Calculated properties

compound & space group & theory & result \\
\hline
orthorhombic Ni4 Ti1 Zn3 & Pmma & DFT (r2SCAN) & imaginary part of the interband dielectric function at 3 eV 15; imaginary part of the interband dielectric function at 5 eV 6.6 \\
LaIrAl4 & Pmma & DFT (r2SCAN) & imaginary part of the interband dielectric function at 0.5 eV 11; imaginary part of the interband dielectric function at 0.75 eV 21; imaginary part of the interband dielectric function at 1 eV 21; imaginary part of the interband dielectric function at 1.25 eV 28; imaginary part of the interband dielectric function at 1.5 eV 33; imaginary part of the interband dielectric function at 2 eV 29 \\
LaCo3Si2 & P6/mmm & DFT (r2SCAN) & imaginary part of the interband dielectric function at 3 eV 11; imaginary part of the interband dielectric function at 5 eV 8.0 \\
CaAu2Sn & P63/mmc & DFT (r2SCAN) & imaginary part of the interband dielectric function at 0.5 eV 91; imaginary part of the interband dielectric function at 0.75 eV 68; imaginary part of the interband dielectric function at 1 eV 48; imaginary part of the interband dielectric function at 1.25 eV 25; imaginary part of the interband dielectric function at 1.5 eV 11; imaginary part of the interband dielectric function at 2 eV 6.6 \\
tetragonal Al1 Au2 Ga1 La1 & P4/nmm & DFT (r2SCAN) & imaginary part of the interband dielectric function at 3 eV 7.7; imaginary part of the interband dielectric function at 5 eV 7.4 \\
tetragonal Ir4 Sc5 Zr1 & P4/mmm & DFT (r2SCAN) & imaginary part of the interband dielectric function at 3 eV 8.2; imaginary part of the interband dielectric function at 5 eV 17 \\
tetragonal Cu1 Ga1 Y2 & P4/mmm & DFT (r2SCAN) & imaginary part of the interband dielectric function at 3 eV 13; imaginary part of the interband dielectric function at 5 eV 7.3 \\
tetragonal Nb2 Ta1 V1 & P4/mmm & DFT (r2SCAN) & imaginary part of the interband dielectric function at 3 eV 17; imaginary part of the interband dielectric function at 5 eV 16 \\